First-principles data

the reaction Rh(CH3C(O)CC(CH3)O)(CO)2* → Rh(CO)2* + CH3C(O)CC(CH3)O* on Al/Rh-terminated RhAl(110)
functional: rev-vdW-DF2
remark: this method missed its lab check
reaction barrier measured from the adsorbed reactant: 0.06 eV

TaNI2* → TaNI* + I* on the N-terminated ε-TaN(10-11) surface
functional: r2SCAN+rVV10//rev-vdW-DF2
remark: the same calculation in rev-vdW-DF2 missed its lab check; an earlier saddle may be higher
reaction barrier measured from the adsorbed reactant: 0.08 eV

Al–ligand bond scission in Al(N(CH3)2)3* giving Al(N(CH3)2)2* + N(CH3)2* on the Al/Sc termination of Al3Sc(111)
functional: r2SCAN+rVV10//rev-vdW-DF2
remark: the same calculation in rev-vdW-DF2 missed its lab check
reaction barrier measured from the adsorbed reactant: 0.51 eV
transition-state level on the energy profile, with the gas-phase reactant as zero: -1.62 eV

reaction MoO2(acac)* → MoO(acac)* + O* on Mo(110), acac: acetylacetonate
functional: rev-vdW-DF2
remark: this method missed its lab check; the barrier may be too low, as DFT didn't follow the whole path
reaction barrier measured from the adsorbed reactant: 0.22 eV

reaction AlH2(Me-amd)* → AlH(Me-amd)* + H* on Ru(0001), Me-amd: N,N'-dimethylacetamidinate
functional: RPBE//rev-vdW-DF2
reaction barrier measured from the adsorbed reactant: 0.05 eV
transition-state level on the energy profile, with the gas-phase reactant as zero: -2.58 eV

the reaction Mo(OH)Cl* → Mo(OH)* + Cl* on Mo/N-terminated β-Mo2N(001)
functional: rev-vdW-DF2
remark: this method missed its lab check
reaction barrier measured from the adsorbed reactant: 0.78 eV

dissociation of adsorbed SiF3CH3 into adsorbed SiF2CH3 and an adsorbed F atom on Ni-terminated δ-Ni2Si(100) (axes b < a < c)
functional: RPBE//rev-vdW-DF2
remark: the saddle is mainly another motion than the bond's breaking; the reactant is unbound in this method, so this means little
reaction barrier measured from the adsorbed reactant: 1.24 eV

AlClI3* → AlI3* + Cl* on Al/Co-terminated CoAl(110)
functional: rev-vdW-DF2
remark: this method missed its lab check; a lower path, on which other bonds change too, may exist; the saddle is mainly another motion than the bond's breaking
reaction barrier measured from the adsorbed reactant: 0.61 eV

the reaction CH2NCH* → CH2NC* + H* on Ni/Si-terminated NiSi(111)
functional: optB88-vdW//rev-vdW-DF2
remark: the same calculation in rev-vdW-DF2 missed its lab check
reaction barrier measured from the adsorbed reactant: 1.16 eV

the reaction CH3CCHCCH3* → CH3CCH* + CH3C* on Al/Ni-terminated NiAl(110)
functional: rev-vdW-DF2
remark: this method missed its lab check
reaction barrier measured from the adsorbed reactant: 0.79 eV

CH3C(N)NC(CH2)O* → CH3C(N)NC(CH)O* + H* on Cu(111)
functional: optB88-vdW//rev-vdW-DF2
remark: the same calculation in rev-vdW-DF2 missed its lab check
reaction barrier measured from the adsorbed reactant: 1.46 eV

IrI2* → IrI* + I* on Ir(111)
functional: r2SCAN+rVV10//rev-vdW-DF2
remark: the same calculation in rev-vdW-DF2 missed its lab check
reaction barrier measured from the adsorbed reactant: 0.33 eV

elementary step SiH3F* + * → SiH3* + F* on Mo3Si(110) with Si termination
functional: RPBE//rev-vdW-DF2
reaction barrier measured from the adsorbed reactant: 0.58 eV
transition-state level on the energy profile, with the gas-phase reactant as zero: -0.41 eV

reaction Mo(N(CH3)2)3* → Mo(N(CH3)2)2* + N(CH3)2* on Si-terminated tetragonal MoSi2(112)
functional: r2SCAN+rVV10//rev-vdW-DF2
remark: the same calculation in rev-vdW-DF2 missed its lab check; the surface itself rearranges; the barrier may be too low, as DFT didn't follow the whole path
reaction barrier measured from the adsorbed reactant: 0.77 eV

reaction SiOC(CH3)(CHC(CH3)(O))* → acac* + Si* on Si-terminated NiSi2(111), acac: acetylacetonate
functional: RPBE//rev-vdW-DF2
reaction barrier measured from the adsorbed reactant: 0.83 eV

CH2C(O)CHCC_ad → CH2CCHCC_ad + O_ad on the (010) facet of ScSi terminated by both Sc and Si (axis lengths c < a < b)
functional: optB88-vdW//rev-vdW-DF2
remark: the same calculation in rev-vdW-DF2 missed its lab check
reaction barrier measured from the adsorbed reactant: 1.39 eV